Task: estimate the RPBE//rev-vdW-DF2 result for tmeda adsorbed on Si-terminated NiSi2(111) precovered with 15.6 Ni per nm² (1.15 nm² cell, tmeda: tetramethylethylenediamine) (remark: the same calculation in rev-vdW-DF2 missed its lab check on clean surfaces).
Answer: adsorption energy (negative values indicate binding) -0.38 eV and weakening of adsorption relative to the clean surface (positive if weaker) -0.55 eV

Task: estimate the LAK on r2SCAN+rVV10 geometries result for hexagonal 2H-MoTe₂ (P63/mmc) with Te sites 2.08% occupied by Si (5.4×10²⁰ dopants/cm³) (periodically doped bulk layered solid, neutral dopants, cell held at the pristine r2SCAN+rVV10 size and shape, no spin-orbit interaction) (remark: not checked against measurements).
Answer: unfolded valence-band group velocity relative to the undoped host at the one-hole-per-dopant Fermi level 0.72, retained unfolding weight (valence band, at the level for 1 hole per dopant) 74 %, Si share of the valence band at the Fermi level for one hole per dopant 0.4 % and share of the band on the replaced atom before doping, valence band, at the level that one hole per dopant would reach 0.6 %

Q: What does LAK on r2SCAN geometries give for a Zn atom (bonded to 5 O; 3.99 Å from the defect) at an O vacancy (charge 0; the missing O was bonded to 1 Ga and 3 Zn; nearest metals Zn at 1.4 Å, Ga at 1.7 Å, Zn at 1.9 Å, Zn at 2.4 Å and Zn at 3.4 Å) in amorphous Ga-Zn-O with Ga:Zn = 1:2 (remark: such values missed their lab check; a learned potential made the glass)?
A: The C_Q(⁶⁷Zn) is -15.2 MHz.

Q: What does DD-RSH-CAM give for an Ag-on-Ta substitution (Ag_Ta) in tantalum(V) nitride (Ta₃N₅) (space group Cmcm) (8f Wyckoff site, 6 N neighbours, mean distance 2.09 Å)?
A: The nearest-neighbour Ag–N distance, charge state -4 is 2.04 Å and the Δr(Ag) from the lattice site, q = -4 is 0.81 Å.